Simulation summary

With PBEsol, we obtain for GaInN₂ (P-4m2, tetragonal) an incompressibility of 159 GPa.